DFT-HSE06 predicts that a Si-for-Al substitution neighboring a C-for-Al substitution (Si(Al)–C(Al)) in alpha-alumina (charge -1, spin 1/2, about C1 symmetry, nucleus: O with 1 C at 1.43 Å and 3 Al at 1.92 to 2.07 Å, 1.43 Å from the atom with the most spin) has a ¹⁷O principal hyperfine coupling constant (smallest in magnitude) of -5.15 MHz, a ¹⁷O HFC principal value Aii (second largest in magnitude) of -7.84 MHz, an oxygen-17 hyperfine interaction tensor eigenvalue farthest from zero of -39.9 MHz and a core-polarisation term of the isotropic ¹⁷O HFCC of 6.38 MHz.
HSE06 on r²SCAN geometries predicts that an O atom (of a hydroxyl; neighbours Ga at 2.00 Å (which has 5 O), Zn at 2.00 Å (4 O), Zn at 2.12 Å (4 O); H at 0.981 Å; 0.98 Å from the defect) at interstitial H (charge -1; as a hydroxyl; nearest metals Zn at 2.4 Å, Ga at 2.5 Å, Zn at 2.6 Å, Ga at 2.6 Å and In at 3.1 Å) in amorphous multicomponent oxide with In, Ga and Zn cations in a mole ratio of 1:4:1 (remark: such values missed their lab check; a learned potential made the glass; metals trap two of the electrons, and in HSE06 such forms are almost never as stable as charge +1; includes a lasting rearrangement of the glass) has a C_Q (e²qQ/h) of ¹⁷O of -4.52 MHz and an asymmetry parameter η of the electric field gradient tensor of 0.55.
r²SCAN+rVV10 predicts that perovskite-type BaTiO3 in which indium replaces 1 of the titanium atoms and fluorine replaces 1 of the oxygen atoms in 8 formula units (lowest-energy configuration found, zero stress, space group P1) (remark: not checked against measurements) has a maximum atomic displacement of O relative to its ideal position of 0.17 angstrom and a maximum atomic displacement of F relative to its ideal position of 0.04 angstrom.
DFT-r2SCAN gives AlSb (F-43m) with C on 1.56% of the Sb sites (2.7×10²⁰ cm⁻³) (periodic array of neutral dopants, at the undoped r2SCAN+rVV10 lattice) (remark: the same calculation in HSE06 missed its lab check) a Δm*_opt/m*_opt due to SOC (undoped host, rigid bands, same p) of 19 %.
r²SCAN+rVV10 predicts that t-PbTiO3(001) (space group P4mm) between VN(001) electrodes in short circuit (16 cation planes thick, ending in TiO2 below and PbO above, rock-salt VN strained to fit the film, abrupt single-domain model, polarized toward the top interface, planes counted from the interface that the polarization points away from) (remark: not checked against measurements; the electrode is strained by up to 5.3%) has a DOS(EF) of cation plane 13 of 0.24 per eV per cation, a DOS(EF) of cation plane 14 of 0.016 per eV per cation, a DOS(EF) of cation plane 15 of 0.51 per eV per cation and a DOS(EF) of cation plane 16 of 0.27 per eV per cation.
transition-state theory with Eckart tunneling on ωB97M-V//ωB97X-D3(BJ) predicts that the gas-phase protolysis Sn(CH3)3Cl + HCl → Sn(CH3)2Cl2 + CH4 (remark: this method missed its lab check on rates) has a base-10 logarithm of the high-pressure-limit probability of reaction per collision at 100 °C of -15.7, a base-10 logarithm of the high-pressure-limit probability of reaction per collision at 200 °C of -13.3, a base-10 logarithm of the high-pressure-limit probability of reaction per collision at 300 °C of -11.7 and a base-10 logarithm of the high-pressure-limit probability of reaction per collision at 400 °C of -10.6.
r²SCAN with HSE06 band edges predicts that a Bi-for-Ti substitution (Bi(Ti)) in rhombohedral barium titanate (No. 160) (remark: such peaks were too low in GaN; this method missed its lab check on levels) has a vertical emission energy for radiative electron capture by the 0 state of 1.16 eV.
r²SCAN with semicore states predicts that a Zn atom (bonded to 4 O at 1.90 to 2.04 Å) in amorphous multicomponent oxide with In, Ga and Zn cations in a mole ratio of 1:3:6 (undefected host, quenched structure no. 5) (remark: such values missed their lab check; a learned potential made the glass) has a zinc-67 quadrupolar coupling C_Q of -19.0 MHz.
r²SCAN + one-dimensional multiphonon theory with HSE06 coupling predicts that Be on Ga's site next to a vacancy of Ga in wurtzite GaN (P63mc) (net spin 2 μB at charge -2 and 1 μB at charge -3) (remark: the pair isn't bound at some charges; from an extrapolated curve; such values missed their lab check badly, and real capture can be far faster) has a direct NMP electron capture cross section, 300 K, charge state -2 of 2e-20 cm².
DFT-HSE06 predicts that N on O's site next to Na on Mg's site in MgO (Fm-3m) (charge 0, spin 1, about C2v symmetry, nucleus: Mg with 5 O at 1.99 to 2.09 Å and 1 N at 2.19 Å, 2.19 Å from the atom with the most spin) (remark: the isotropic part lacks core polarization) has an isotropic HFCC of magnesium-25 of 0.63 MHz and a b(²⁵Mg) = (A∥ − a)/2 of -0.95 MHz.
r²SCAN with semicore states predicts that a Zn atom (bonded to 4 O at 1.96 to 2.01 Å) (the higher in coupling of 2 such) in amorphous In-Zn-O with In:Zn = 1:2 (undefected host, quenched structure no. 6) (remark: such values missed their lab check; a learned potential made the glass) has a zinc-67 quadrupolar coupling C_Q of 34.6 MHz.
ωB97M-V//r²SCAN+rVV10 gives the reaction Ti(tfac)2* + Htfac(g) → Ti(tfac)3* + H* (on O) (tfac = trifluoroacetylacetonate) at a top Ti atom (originally bonded to 5 O) on bare (110) surface of rutile TiO2 (1.15 nm² supercell) (remark: not checked against measurements; a state may be metastable; crowded by its periodic images; sensitive to the slab's thickness) a reaction energy ΔE for taking up the ligand of -0.67 eV.
PBEsol ΔSCF on r²SCAN+rVV10 geometries predicts that a Ti atom (in C4H12N2Ti; bonded to 2 N, and to 4 Cu of the surface) of the adsorbed product of the step Ti(NMe2)3* → Ti(NMe2)2* + NMe2* (earlier: Ti(NMe2)4 dissociates at its bond to NMe2) on adsorbate-free Cu(111) (adsorbed at a surface density of 1.14 × 10¹⁴ per cm²) (remark: its lab check passed, but had no case like this; its calibration, in a metal, may not carry over; the product may have lower forms; less sure for a transition metal in a compound) has a Ti 2p3/2 core-level binding energy (CLBE, Fermi-level reference, aligned to one measured peak) of 454.72 eV.
LAK ΔSCF on r²SCAN geometries predicts that an O atom (neighbours In at 2.06 Å (which has 4 O), In at 2.21 Å (6 O), In at 2.24 Å (5 O), In at 2.25 Å (6 O); 2.52 Å from the defect) at an O vacancy (charge +2; the missing O was bonded to 3 In and 1 Zn; nearest metals Zn at 2.2 Å, In at 2.4 Å, In at 2.5 Å, In at 2.6 Å and In at 3.0 Å) in amorphous multicomponent oxide with In, Ga and Zn cations in a mole ratio of 5:1:3 (remark: not checked against measurements; a learned potential made the glass; without the cell's charged background, about 0.2 eV higher per unit of positive charge) has an oxygen 1s core-level binding energy minus its mean value in the film without defects of 0.28 eV.
r²SCAN with semicore states gives an O atom (bonded to 1 Ga and 3 Zn at 1.89 to 2.29 Å) in amorphous Ga-Zn oxide (Ga:Zn = 1:2) (defect-free, quenched sample 4) (remark: such values missed their lab check; a learned potential made the glass) a C_Q (e²qQ/h) of ¹⁷O of 2.89 MHz.
r²SCAN on r²SCAN+rVV10 geometries gives the reaction S-S + HBr → S-Br + H-S of one molecule with one S-S bond in amorphous GeS2 (at one 2.06 Å bond picked for a low product, with the attacked S bonded to 1 S and 1 Ge, and the leaving S to 1 S and 1 Ge at an angle of 114° to the bond) (remark: not checked against measurements; a learned potential made the glass) an energy of the pre-reaction complex relative to the gas-phase molecule and the bare glass of -0.23 eV.
DFT-HSE06 predicts that a Zr-for-Si substitution neighboring a S-for-O substitution (Zr(Si)–S(O)) in α-quartz silica (No. 154) (defect charge +3, electron spin 1/2, point symmetry ~C1) has a spin population summed over all O atoms of 0.27 electrons, a spin population summed over all S atoms of 0.72 electrons, a spin population summed over all Si atoms of 0.00 electrons and a spin population summed over all Zr atoms of 0.00 electrons.
r²SCAN+rVV10 on r²SCAN geometries gives an excess Ir atom in non-crystalline La2O3 (q = +1 e, averaged over the simulation cells) (remark: not checked against measurements; a learned potential made the glass; the glass settles at the lowest site, which raises the barrier) a migration barrier over 10 Å from the lowest-energy site of 4.13 eV.
harmonic transition-state theory on optB88-vdW//rev-vdW-DF2 gives the reaction cyclo[C(CCH2)CCHCHCH]* → cyclo[CCCHCHCH]* + CH2C* on Co/Si-terminated CoSi2(110) (remark: the same calculation in rev-vdW-DF2 missed its lab check on barriers; the barrier may be too low, as DFT didn't follow the whole path) a log₁₀ of the forward rate constant kf (s⁻¹) at 200 °C of -5.1, a log₁₀ of the forward rate constant kf (s⁻¹) at 300 °C of -1.8 and a log₁₀ of the forward rate constant kf (s⁻¹) at 400 °C of 0.5.
a mean-field microkinetic model on RPBE//rev-vdW-DF2 (worse than guessing on published processes) gives thermal ALD of NiSi on Ni/Si-terminated NiSi(010) (axes b < a < c) from Ni(Me-amd)2, then SiH2Cl2 (doses: 10 Pa for 2 s then 100 Pa for 10 s, with 5 s purges, Me-amd: N,N'-dimethylacetamidinate) (remark: this model missed its lab check; may include a sideways shift of the top layer, which this method favours; growth from the precursor alone may be false; the precursor already loosens a ligand as it lands; the model has no sink for the precursor's carbon, so any that stays limits growth; some by-products' volatility is assumed; saturation is unsure, as dense layers rebuild the surface; self-limited growth, off the film's composition, with solid Si3N4 favoured; not yet steady) a net growth per cycle of nickel at a deposition temperature of 100 °C of 0.23 atoms/nm² and a net growth per cycle of silicon at a deposition temperature of 100 °C of 0.11 atoms/nm².
r²SCAN+rVV10 gives the band of the Si-Cl stretch of Cl bonded to Si (one mode per cell) at the reacting site after the step SiH3Cl(g) → SiH2Cl* + H* (at the two atoms of one dimer (bare Si and bare Si)) on (2×1) reconstruction of clean Si(001) (2.4 nm² surface cell) (remark: not checked against measurements; the product may have lower forms) a surface-normal component of the infrared intensity per cell of 5.9 km/mol.
r²SCAN with HSE06 band edges gives Gd on Mg's site in MgZn3Se4 (P-43m) (an ordered alloy) (remark: this method missed its lab check) a highest stable charge q of 1 e and a lowest stable charge state q of 0.00 e.
RPBE at r²SCAN's lattice gives a missing O atom neighboring a C-for-O substitution (v(O)–C(O)) in ferroelectric orthorhombic hafnium oxide (charge -4, at a 3-fold site of O, C1 symmetry, local vibrational mode: the only one, mainly a stretch of Hf-C) (remark: its lab check passed, but had no case like this) a ν_harm of 798 cm^-1.
r²SCAN on r²SCAN+rVV10 geometries gives an N atom (in C12H30MoN4; bonded to 2 C and Mo, and to W of the surface) of reacted Mo(NtBu)2(NMe2)2 (split into C10H24MoN3 (on W) and C2H6N (on W)) on bare W(110) (coverage 0.67 per nm²) (remark: other products may be lower) a ground-state Bader charge of N of -1.21 e, a net Bader charge of the core-ionized nitrogen atom, core-hole charge included of -1.19 e and an increase in the adsorbate's Bader electron population with the core hole (an overestimate of the charge transfer) of 0.64.
transition-state theory on HSE06-D3(BJ)//r²SCAN+rVV10 predicts that the reaction NH2* → NH* + H* (decomposition of an adsorbed fragment; the group's H moves to a surface Ge atom that is three or more bonds from its site, and its N atom bonds to a surface Ge atom that is bonded to its site) at the two atoms of one dimer (Ge-NH2 and Ge-H) on (001)-(2×1) surface of Ge, clean away from the reaction site (2.56 nm² supercell) (remark: r2SCAN+rVV10 missed its lab check on barriers) has a log₁₀ of the first-order rate constant for barrier crossing at 300 °C, in s⁻¹ of -5.5, a log₁₀ of the first-order rate constant for barrier crossing at 400 °C, in s⁻¹ of -2.9 and a log₁₀ of the first-order rate constant for barrier crossing at 500 °C, in s⁻¹ of -1.0.
DD-PBE0 on r²SCAN geometries gives an interstitial Mn atom in organosilicate glass (SiCOH) with CH3:Si = 1:1 (mean of per-cell minimum-energy sites) (remark: not checked against measurements; the glass is a bond-switching model) a (+1/+2) CTL above the VBM of 4.82 eV and a (0/+1) CTL above the VBM of 5.21 eV.
PBEsol ΔSCF on HSE06 geometries predicts that an N atom (bonded to 4 Ga at 1.91 to 1.97 Å; 2.4 Å from the defect's centre; 0.9 Å into the Al0.25Ga0.75N from the interface at the Ga face (0001) of GaN) at interstitial H (charge -1; 2.3 Å into the Al0.25Ga0.75N from the interface at the Ga face (0001) of GaN) in a stack of pseudomorphic Al0.25Ga0.75N on GaN(0001) (remark: atoms' shifts narrowly missed their lab check; one small model of the interface; the alloy is an ordered stand-in) has a N 1s CLS vs. the same atom with the defect absent of -0.69 eV, a N 1s ΔBE, initial-state part (with defect minus without, same atom) of -0.67 eV and a N 1s chemical shift due to final-state effects, relative to the same atom in the defect-free system of -0.02 eV.
RPBE on rescaled r²SCAN geometries predicts that a freestanding 1.17 nm (001) film of tetragonal tantalum arsenide (No. 109) (8 atomic planes, different top and bottom terminations (top: Ta), ordered array of 8.4 H adatoms per nm² on the upper surface) (remark: not checked against measurements) has a surface binding energy per adsorbed H atom with respect to ½ H2 (negative if favourable, not ZPE-corrected) of -0.81 eV.
rev-vdW-DF2 on r²SCAN+rVV10 geometries gives a defect-free freestanding 1H-MoS2 monolayer with one Se atom on it (remark: barely checked against measurements) a binding energy Eb at the lowest-energy site (with respect to the isolated atom, positive for binding) of 1.65 eV.
DD-PBE0 on HSE06 geometries gives Hf on La's site next to interstitial O in hexagonal La2O3 (P-3m1) (charge +2, spin 1/2, about C1 symmetry, nucleus: La with 8 O at 2.34 to 3.14 Å, 4.88 Å from the atom with the most spin) a spin-up minus spin-down electron count in the atom's Voronoi cell of 0.002 electrons.
HSE06 ΔSCF on r²SCAN+rVV10 geometries predicts that a surface In atom (bonded to 5 O; 1.5 Å below the adsorbate-free surface's top heavy atom) beside the adsorbed product of the step O-InMe2* + H2O → O-InMe(OH)* + CH4 (earlier: InMe3 binds at O-H and loses Me as CH4) on hydroxylated bixbyite In2O3(111), with 3.4 bridging OH per nm² (coverage 0.56 per nm²) (remark: its lab check passed, but had no case like this; the product may have lower forms) has an In 3d5/2 BE shift from the substrate signal of 0.55 eV.
HSE06 on r²SCAN+rVV10 geometries gives tetragonal (P42/nmc) Hf0.5Zr0.5O2 with La on 12.5% of the cation sites and W on 6.25% of the cation sites (stress-free, one quasi-random Hf13Zr13La4W2O64 cell) (remark: not checked against measurements; the tetragonal cell is distorted, and is tetragonal only on average) a calculated VBM–CBM gap (counting any defect levels) of 4.38 eV.